We ran DD-PBE0 on HSE06 geometries on the Be_Zr defect in monoclinic ZrO2 (space group P21/c) (charge -1, spin 1/2, about C1 symmetry, nucleus: Zr with 7 O at 2.03 to 2.38 Å, 2.12 Å from the atom with the most spin) (remark: this charge is never the stable one) and found that its e²qQ/h (⁹¹Zr) is -34.8 MHz and its net spin within the atom's Voronoi cell is -0.016 electrons.

We ran optB88-vdW//rev-vdW-DF2 on H elimination from adsorbed Ru(dmpd)2, Ru(dmpd)2* → Ru(CH3C(CH2)CHC(CH2)CH2)(dmpd)* + H*, on Ru(10-15) at a CO precoverage of 5.9 nm⁻² (1.69 nm² cell, dmpd: 2,4-dimethylpentadienyl) (remark: the same calculation in rev-vdW-DF2 missed its lab check on clean surfaces' barriers; it binds differently on the clean surface) and found that its E_TS(covered) − E_TS(clean), both relative to the gas phase is 0.79 eV.

We ran HSE06 ΔSCF on a Si atom (bonded to 3 O at 1.61 to 1.63 Å and 1 Si at 2.36 Å; 1.2 Å from the defect's centre; 4.2 Å into the amorphous SiO2 from the interface at the C face (000-1) of 4H-SiC) at an O vacancy (charge 0; 3.4 Å into the amorphous SiO2 from the interface at the C face (000-1) of 4H-SiC) in a stack of nitrided SiO2 layer on the basal faces of 4H-SiC (remark: atoms' shifts narrowly missed their lab check; one small model of the interface; the frozen core made Si's shifts 12% too large in test molecules; includes this model's interface dipole) and found that its Si 2p binding energy minus its average over interior sites of the 4H-SiC without the defect is 1.76 eV.

We ran RPBE//rev-vdW-DF2 on the reaction HCOOH* → HCO* + OH* on Ir(111) precovered with 1.9 hfac per nm² (1.61 nm² cell, hfac: hexafluoroacetylacetonate) (remark: any barrier to entering the layer is left out) and found that its apparent activation barrier, referenced to the gas-phase reactant is 1.30 eV.

We ran G0W0@ωB97X-D3(BJ)//ωB97X-D3(BJ) on gaseous ZnH(NMe2) (name: (dimethylamido)hydridozinc) and found that its binding energy of occupied level 1, counted from the highest, with levels of like energy grouped is 8.0 eV.

We ran DFT (PBEsol) on (Y, Sb) co-doped anatase TiO2 (1 Y_Ti + 1 Sb_Ti in 16 f.u.) (stress-free C2 structure, lowest-energy arrangement identified, parent anatase axes, a ≤ b) (remark: not checked against measurements; the cell is polar, so this may be a frozen ferroelectric's response; includes local shifts around the defects) and found that its ionic polarization P_ion (nominal charges) is 1.9 μC cm⁻².

When N_O–W_Hf in HfZrO4 (space group Pc) (polar orthorhombic phase, Hf and Zr in alternate (001) planes, charge -1, spin 1, on the O site with 2 Hf and 2 Zr at a mean 2.19 Å, about C1 symmetry, nucleus: Zr with 6 O at 2.11 to 2.33 Å and 1 N at 2.18 Å, 3.35 Å from the atom with the most spin) is calculated with HSE06 hybrid DFT (remark: hardly checked against measurements for such a metal; the isotropic part lacks core polarization), the ⁹¹Zr dipolar hyperfine term T (A∥ = a_iso + 2T) is -0.69 MHz.

When the removal of one surface atom as SiF2(g) on initially clean Si(111)-(2×2) adatom–rest-atom surface after adsorption of 10.4 F atoms per nm² (periodic surface cell, 1.53 nm² in area) is calculated with HSE06//r2SCAN+rVV10 (remark: not checked against measurements; a rebuilt layer, which a real surface needn't reach; an upper bound), the lowest-energy removal cost among the sites examined, any ligands taken off the surface is 1.94 eV.

When the second transition state in the aqueous cleavage of the Si-N bond of Si(NH2)F2-NHSiH3 (a cluster model of silicon nitride) by H3PO4 with H3O⁺ (3 further explicit waters, etchant at 1 mol/L, its parts already together, associative path; at this point: H transfer) is calculated with B3LYP-D4/C-PCM, the Si–N_LG distance (LG: leaving group) is 1.780 Å and the imaginary frequency (absolute value) is 883 1/cm.

We ran PBEsol ΔSCF on r2SCAN+rVV10 geometries on an N atom (in C2H6N; bonded to 2 C, and to Si of the surface) of reacted Ta(NMe2)5 (split into C8H24N4Ta (on O) and C2H6N (on Si)) on dried amorphous SiO2, with strained, exposed Si and 1.4 free OH per nm² (coverage 0.69 per nm²) (remark: not checked against measurements; one small patch, and a learned potential made the glass; the surface is metastable, as it has a lower form; other products may be lower) and found that its ΔBE(N 1s) referenced to N with 2 C neighbors and one Ta neighbor in gaseous Ta(NMe2)5, 5-atom average is 1.56 eV.

We ran r2SCAN + Landauer transport on Cu at the Σ9 (114)[1-10] symmetric tilt grain boundary in fcc Rh (substituting for Rh, 3.26 solute atoms per nm²) (remark: this method missed its lab check on pure metals' clean boundaries; may not be converged) and found that its added area-specific resistance vs. the undoped boundary is 0.047 fΩ m², its resistance–area product (RA) is 0.457 fΩ m², its electron reflection coefficient R (mean) is 52.0 % and its areal Landauer conductance is 1.138 ×10¹⁵ S/m².

When oxygen vacancy in amorphous tin–zinc oxide (Sn:Zn atomic ratio 1:2) (per-site values, averaged) is calculated with HSE06 hybrid DFT (remark: a learned potential made the glass; not checked against measurements), the E_a,min (single vacancy hop, q = +2) is 0.51 eV.

When the Rh_i defect in m-HfO2 (ground-state structure at each charge state q) is calculated with r2SCAN meta-GGA (remark: not checked against measurements), the double donor level (2+/+) above E_v is 1.53 eV, the pressure coefficient of the (+2/+1) transition level relative to the valence band maximum is 10 meV/GPa and the pressure coefficient of E_C − ε(+2/+1) is -5 meV/GPa.

When Sc on Si's site next to vanadium (V, which isn't a vacancy) on Si's site in 4H-SiC (space group P63mc) (4H polytype, charge +1, spin 1/2, on the quasi-cubic site of Si and the quasi-cubic site of Si, about C1 symmetry, nucleus: C with 4 Si at 1.90 to 1.95 Å and 1 Sc at 2.94 Å, 3.17 Å from the atom with the most spin) is calculated with PBEsol on HSE06 geometries, the A_iso(¹³C) is 3.17 MHz, the axial component b of the carbon-13 hyperfine tensor (A∥ = a + 2b) is 3.45 MHz and the net spin within the atom's Voronoi cell is 0.031 electrons.

When the reaction Al(CH3)2Cl* → Al(CH3)Cl* + CH3* on Al-terminated θ-CuAl2(001) precovered with 3.8 (Cp) per nm² (slab area 1.83 × 10⁻¹⁴ cm² per cell) is calculated with rev-vdW-DF2 (remark: this method missed its lab check on clean surfaces' barriers; the barrier may be far too high, as the path may not begin at the reactant's lowest pose; the layer rearranges into a higher form than its reference, and a lower one may exist; the search may have missed a lower arrangement of the layer), the apparent activation barrier, referenced to the gas-phase reactant is 0.67 eV.

When the splitting of surface-bound SiH3CH3 into surface-bound SiH2CH3 and H on the Co/Si-terminated (100) face of CoSi already carrying 4.3 PF3 adsorbates per square nanometer (slab area 1.17 × 10⁻¹⁴ cm² per cell) is calculated with RPBE//rev-vdW-DF2 (remark: not checked against measurements), the ΔE_rxn (species adsorbed separately) is 0.21 eV.